First-principles data

| Formula | Symmetry | Functional | Result | observed |
|---|---|---|---|---|
| trigonal Cu₂MgTe₂ | P-3m1 | r2SCAN meta-GGA | magnetic moment 0.00 μB/atom | - |
| monoclinic NaTl₄O₂I | C2/c | r2SCAN+rVV10 | crystallographic density Dx 7.85 g/cm3; E_compound − E_competing phases 53 meV per atom; cohesive energy (E_coh) 3.04 eV atom⁻¹ | - |
| monoclinic NiFeO(PO₄) | C2/c | r2SCAN meta-GGA | enthalpy of formation -1.91 eV atom⁻¹ | - |
| orthorhombic CsRb₂K₂Br₅ | Immm | r2SCAN+rVV10 | crystallographic density Dx 3.28 g/cm3; E_compound − E_competing phases 19 meV per atom; cohesive energy (E_coh) 3.15 eV atom⁻¹ | - |
| LaB3O6 | R3 | DFT (PBE) | calculated electronic band gap 4.51 eV | - |
| orthorhombic LaN | Cmcm | DFT (PBE) | enthalpy of formation -1.15 eV atom⁻¹ | LaN (Fm-3m): formation enthalpy = -301.5 kJ/mol (298 K) |
| tetragonal Tl₂BeCl₄ | I-42m | r2SCAN+rVV10 | crystallographic density Dx 4.95 g/cm3; cohesive energy (E_coh) 3.39 eV atom⁻¹ | - |
| tetragonal NaPt₆Zn₄In | P4/mmm | r2SCAN meta-GGA | calculated electronic band gap 0.00 eV | - |